DFT results

Q: What does PBE0-D3(BJ)/SMD//B3LYP-D4 give for acidic Ge–O hydrolysis (cluster: Ge(OH)3-OGeH3, model for: GeO2, etchant: aq. H3O⁺) (3 further explicit waters, etchant at 1 mol/L, an alternative to the lowest path found, associative path) (remark: this method missed its lab check; probably too high, as the hydronium must stay beside the bond)?
A: The free energy of activation ΔG_act (25 °C, max. rise from reactants or any prior minimum) is 53.2 kJ mol⁻¹.

Q: What does transition-state theory on optB88-vdW//r2SCAN+rVV10 give for the reaction EtSH → SEt* + H* (by S-H scission; EtSH = ethanethiol) on amorphous Al2O3 with 7.2 OH per nm² (1.11 nm² cell, gas at 10 Pa) (remark: r2SCAN+rVV10 missed its lab check on sticking probabilities; one patch of a glass that a learned potential made; the slab has a lower form; with estimated vibrations)?
A: The log k (base 10, k in s⁻¹) for the surface reaction from the adsorbed state at 250 °C is 6.1.

Task: estimate the RPBE ΔSCF on r2SCAN+rVV10 geometries result for a Mg atom (bonded to 6 C, and to O of the surface) of intact adsorbed MgCp2 on Ru(0001) surface with a 1/4 ML p(2×2) oxygen adlayer in hcp hollow sites (coverage 0.99 per nm²) (remark: its lab check passed, but had no case like this; partly dissociated, with a bond stretched by over 18%; its calibration, in a metal, may not carry over).
Answer: BE(Mg 2p3/2) relative to the Fermi edge with single-line experimental calibration 50.63 eV

Q: What does HSE06-D3(BJ)//r2SCAN+rVV10 give for the reaction N-H* + HfCl4 → N-HfCl3* + HCl (first ligand exchange) on β-Si3N4(10-10) bearing 4.5 NH2 groups and 4.5 NH groups per nm² (1.32 nm² cell) (remark: r2SCAN+rVV10 missed its lab check on barriers)?
A: The activation barrier relative to the adsorbed state is 0.47 eV, the TS energy vs. separated reactants is -1.87 eV, the reverse reaction barrier relative to the adsorbed product state is 0.39 eV and the overall kinetic barrier for reaction and desorption (largest cumulative climb between any state and a later one) is 1.60 eV.

Q: What does detailed balance with unit sticking on r2SCAN+rVV10//rev-vdW-DF2 give for CH3C(CH2)CCH adsorbed on Ru/Si-terminated CsCl-type RuSi(110) (remark: the same calculation in rev-vdW-DF2 missed its lab check on binding energies)?
A: The log₁₀ of the desorption rate coefficient in s⁻¹ at 200 °C is -8.2, the log₁₀ of the desorption rate coefficient in s⁻¹ at 300 °C is -3.3 and the log₁₀ of the desorption rate coefficient in s⁻¹ at 400 °C is 0.1.

Task: estimate the RPBE on rescaled rev-vdW-DF2 geometries result for N in place of one Ni atom 0.3 Å below the Ni/Si-terminated NiSi(111) surface (axes b < a < c, N relaxes off the site) (remark: the same calculation in rev-vdW-DF2 missed its lab check on pure metals).
Answer: N_Ni defect formation energy with chemical potentials from gas-phase NH3 minus 3/2 H2 for N and the ferromagnetic elemental solid for Ni 1.46 eV and energy change on moving the impurity to this site from an equivalent site 4.0 Å below the surface -1.38 eV

Task: estimate the r2SCAN+rVV10 result for an N atom (bonded to 2 C, and to Si of the surface) of intact adsorbed pyridine on Si(100)-(2×1) with two F atoms per dimer, one at each end (coverage 0.85 per nm²) (remark: at best metastable, as a reacted form is lower).
Answer: minimum bond distance r_min(N–C) 1.34 angstrom, N-C bond length (max) 1.35 angstrom, length of the N-Si bond to the substrate 1.93 angstrom and height z (z = 0 at the top heavy atom of the adsorbate-free surface) 0.3 angstrom

Q: What does HISS give for H at an interstitial site near the interface between (0001)-oriented 4H-SiC and its Al2O3 overlayer (2.5 Å into the 4H-SiC from interface 1, the Si face, (0001), of 4H-SiC against Al2O3, bonded to 1 C + 1 Si at charge +1, bonded to 3 Si at charge -1, Fermi level at the VBM of 4H-SiC, against H2 molecules) (remark: one site in one model; not checked against measurements)?
A: The defect formation energy E_f for q = 0 is 3.15 eV and the defect formation energy E_f for q = -1 is 4.74 eV.

Task: estimate the ωB97X-D3(BJ) result for gaseous BHMeCl (name: chloro(methyl)borane).
Answer: B–H interatomic distance (central atom to ligand) 1.194 angstrom, internuclear separation R(B–C) 1.556 angstrom, internuclear separation R(B–Cl) 1.755 angstrom, C–B–Cl valence angle 121 deg, C–B–H valence angle 123 deg and Cl–B–H valence angle 116 deg

Task: estimate the r2SCAN+rVV10 result for a freestanding (111)-oriented monoclinic HfO2 (P21/c) thin film with a thickness of 5 cation layers (with 1 × (O replaced by 2 F) on each face per 49 Å² cell) (remark: not checked against measurements).
Answer: distance between cation planes 1 and 2, counting inward from the surface (average of top and bottom faces) 2.814 angstrom and distance between cation planes 2 and 3, counting inward from the surface (average of top and bottom faces) 2.812 angstrom

Q: What does ωB97X-D3(BJ) give for gaseous B(CF3)3 (name: tris(trifluoromethyl)borane)?
A: The B–C interatomic distance (central atom to ligand) is 1.609 angstrom and the θ(C–B–C) is 120 deg.

Task: estimate the DFT (r2SCAN) result for a Zn atom (bonded to 4 O; 3.43 Å from the defect) at an O vacancy holding one H (charge -1; as H on metal; the missing O was bonded to 1 In, 1 Ga and 1 Zn; nearest metals Ga at 1.6 Å, In at 2.2 Å, Zn at 2.9 Å, In at 3.3 Å and In at 3.5 Å) in amorphous In-Ga-Zn-O (In:Ga:Zn = 5:1:6) (remark: such values missed their lab check; a learned potential made the glass; it may ionize in a larger cell; metals trap two of the electrons, and in HSE06 such forms are almost never as stable as charge +1).
Answer: ⁶⁷Zn NMR quadrupolar coupling parameter C_Q 21.9 MHz and EFG asymmetry parameter η 0.78

Task: estimate the r2SCAN+rVV10 result for antipolar Pbca ZrO2 co-doped with 12.5% La and 6.25% Ge on the cation sublattice and charge-compensated by 3.12% vacancies on the O sublattice (stress-free, one quasi-random Zr26La4Ge2O62 cell) (remark: the antipolar phase is strongly distorted).
Answer: crystal volume per cation-sublattice site 34.90 Å3

Task: estimate the PBEsol + defect scattering theory result for off-center Cl on Pd's site in PdSi in Pnma (remark: not checked against measurements).
Answer: direction-averaged residual resistivity per atomic percent in the dilute limit 31.9 μΩ cm per at.%

Q: What does LAK on r2SCAN geometries give for an O atom (bonded to 2 Ga and 1 Zn; 3.85 Å from the defect) at an O vacancy (charge 0; the missing O was bonded to 1 Ga and 2 Zn; nearest metals Zn at 1.4 Å, Ga at 1.5 Å, Zn at 2.2 Å, Ga at 3.2 Å and Ga at 3.5 Å) in a-GaZnO (Ga:Zn = 1:2) (remark: such values missed their lab check; a learned potential made the glass)?
A: The nuclear quadrupole coupling constant C_Q of ¹⁷O is 5.22 MHz.

Q: What does hybrid DFT (HSE06) give for missing oxygen atom in amorphous In-Ga-Zn oxide with In, Ga and Zn in the atomic ratio 4:1:1 (remark: a learned potential made the glass; not checked against measurements; the RPA puts such levels lower in energy; some of its traps are shallow in r2SCAN, and may ionise in a larger cell)?
A: The SD over samples of the (+2/0) charge-transition level between the most stable sites of each charge is 0.17 eV.

Task: estimate the ωB97M-V//ωB97X-D3(BJ) result for the gas-phase dissociative ionization e⁻ + Ga(MeCp)Me2 → GaMe2 + MeCp⁺ + 2 e⁻ (remark: not checked against measurements; a ground state's spin is unsure).
Answer: 0 K thermochemical threshold energy 10.86 eV

Task: estimate the LAK on r2SCAN geometries result for an O atom (bonded to 1 In and 2 Ga; 3.62 Å from the defect) at interstitial H (charge -1; as a hydroxyl; nearest metals Zn at 2.3 Å, Zn at 2.5 Å, Ga at 2.6 Å, Zn at 2.6 Å and Ga at 2.7 Å) in InGaZnO4 in the amorphous phase (remark: such values missed their lab check; a learned potential made the glass; metals trap two of the electrons, and in HSE06 such forms are almost never as stable as charge +1).
Answer: nuclear quadrupole coupling constant C_Q of ¹⁷O 5.57 MHz

Q: What does rev-vdW-DF2 give for the F-transfer step from adsorbed WO2F2 to the W(110) surface, WO2F2* → WO2F* + F*?
A: The W-F bond length in the transition state (breaking bond) is 2.11 angstrom, the TS imaginary mode frequency with a frozen slab (absolute value) is 72 1/cm, the Bader charge on the adsorbate in the transition state (net) is -1.53 e and the zero-point vibrational energy correction to the forward reaction barrier is -0.02 eV.

Task: estimate the ωB97M-V/SMD//B3LYP-D4 result for aqueous-phase Si-N cleavage by HF + H3PO4 in Si(NH2)3-NHSiH3 (SiN cluster model) (3 further explicit waters, etchant at 1 mol/L, its parts already together, associative path) (remark: this method missed its lab check).
Answer: ΔG‡ of TS5 measured from the separated reactants (H-transfer step, 25 °C) -111.6 kJ mol⁻¹, G_rel of the 5th intermediate (adduct, T = 25 °C, referenced to separated reactants) -121.0 kJ mol⁻¹, Gibbs energy of the sixth activated complex (Si-N cleavage) minus the summed Gibbs energies of the isolated reactants at 25 °C -78.4 kJ mol⁻¹ and ΔG_PC relative to isolated reactants (T = 25 °C) -127.5 kJ mol⁻¹

Q: What does ωB97M-V//ωB97X-D3(BJ) give for gaseous Mo(C4H6)(CO)4 (name: (butadiene)tetracarbonylmolybdenum) (remark: not checked against measurements)?
A: The vertical ionization energy is 7.49 eV, the VEA is 0.32 eV, the adiabatic electron affinity (anion optimises to a rearranged structure) is 0.72 eV and the anion VDE (rearranged anion structure) is 1.83 eV.

Task: estimate the a collision-limit estimate on PBE0-D3(BJ) with Lindemann falloff result for the gas-phase reaction SiCl3N(C(CH3)(NCH3))(CH3) → SiCl3NC(CH3)(NCH3) + CH3 (remark: not checked against measurements).
Answer: log10 of the upper limit to the rate constant in s⁻¹ at 300 °C in 100 Pa of N2 -12.7

Task: estimate the DFT (r2SCAN) result for an O atom (bonded to 2 In, 1 Ga and 1 Zn; 3.23 Å from the defect) at an O vacancy holding two H (charge +2; as one H on metal and a hydroxyl; the missing O was bonded to 2 In, 1 Ga and 1 Zn; nearest metals Ga at 1.7 Å, In at 2.2 Å, Zn at 2.6 Å, In at 2.7 Å and Ga at 3.7 Å) in amorphous In-Ga-Zn oxide (In:Ga:Zn = 1:3:2) (remark: not checked against measurements; a learned potential made the glass; without the cell's charged background, about 0.2 eV higher per unit of positive charge; with the core hole its sign may differ).
Answer: O 1s binding energy shift in the initial-state approximation, relative to the O mean in the pristine film 0.38 eV and defect-induced initial-state shift in the O 1s binding energy of the same atom 0.12 eV

Q: What does CCSD(T)//ωB97X-D3(BJ) give for the gas-phase dissociative ionization e⁻ + B(NH2)3 → B(NH2)2⁺ + NH2 + 2 e⁻ (remark: not checked against measurements)?
A: The 0 K thermochemical threshold energy is 11.16 eV.

Task: estimate the scalar-relativistic PBE0 result for an isolated pair of neutral Ne and Cl atoms (lowest electronic state found, relative to the separate atoms) (remark: not checked against measurements).
Answer: interaction energy at a separation of 0.9 Å 56.75 eV, interaction energy at a separation of 1 Å 36.68 eV, interaction energy at a separation of 1.1 Å 24.77 eV, interaction energy at a separation of 1.2 Å 17.37 eV, interaction energy at a separation of 1.3 Å 12.41 eV and interaction energy at a separation of 1.4 Å 8.824 eV

Q: What does ωB97X-D3(BJ) give for gaseous SiH2F (name: fluorosilyl radical)?
A: The Hirshfeld charge on Si is 0.33 e, the Hirshfeld net atomic charge on each hydrogen is -0.07 e, the Hirshfeld charge on F is -0.20 e, the Si Hirshfeld spin population is 0.81, the Hirshfeld atomic spin population of each H is 0.06 and the F Hirshfeld spin population is 0.07.

Q: What does r2SCAN+rVV10 give for Mg-Hf co-doped wurtzite AlN with 8.33% Mg and 8.33% Hf on the cation sites ((0001) film at +3% biaxial strain, one quasi-random Al40Mg4Hf4N48 cell)?
A: The crystal volume per cation-sublattice site is 22.49 Å3, the c/a axial ratio is 1.491, the mean dimensionless internal parameter, u is 0.3983 and the mean in-plane stress (tensile positive) is 10.7 GPa.

Task: estimate the ωB97M-V//ωB97X-D3(BJ) result for the gas-phase unimolecular decomposition of the MoO2F cation to MoO2 + F⁺ (remark: not checked against measurements).
Answer: ΔE_diss(0 K) 13.65 eV

Q: What does transition-state theory on r2SCAN+rVV10 give for HfCl4 adsorbed on a full inhibitor layer of 1,2,4-triazole (bound by triazole → C2H2N3* + ½ H2; 5.4 per nm²), less one molecule per cell, on clean copper (111) surface (1.48 nm² cell) (remark: not checked against measurements; the inhibitors move aside, over an unknown barrier; with estimated vibrations)?
A: The Arrhenius activation energy of molecular desorption at 250 °C is 1.85 eV, the log10 of the attempt frequency for molecular desorption in s⁻¹ at 250 °C is 16.8, the log10 of the molecular desorption rate constant in s⁻¹ at 150 °C is -5.2, the log10 of the molecular desorption rate constant in s⁻¹ at 250 °C is -1.0 and the log10 of the molecular desorption rate constant in s⁻¹ at 350 °C is 1.8.

Q: What does ωB97X-D3(BJ) give for the gas-phase insertion InCl3 + SiCl2 → In(SiCl3)Cl2?
A: The Hirshfeld charge of the indium atom in the product is 0.52 e and the Hirshfeld charge of the silicon atom in the product is 0.22 e.

Q: What does PBE0-D3(BJ)//ωB97X-D3(BJ) give for dissociative electron capture by gaseous (COF)2 to form atomic fluorine and OCFCO⁻ (a loose cluster of fragments) (parent molecule: oxalyl fluoride) (remark: not checked against measurements)?
A: The 0 K thermochemical threshold energy is 3.06 eV.

Q: What does optB88-vdW//rev-vdW-DF2 give for Hdmap adsorbed on Si-terminated NiSi2(111) (Hdmap: 1-dimethylamino-2-propanol) (remark: the same calculation in rev-vdW-DF2 missed its lab check on binding energies)?
A: The harmonic Gibbs free energy of adsorption at 10 Pa and 200 °C is 0.26 eV, the harmonic Gibbs free energy of adsorption at 10 Pa and 300 °C is 0.53 eV and the harmonic Gibbs free energy of adsorption at 10 Pa and 400 °C is 0.80 eV.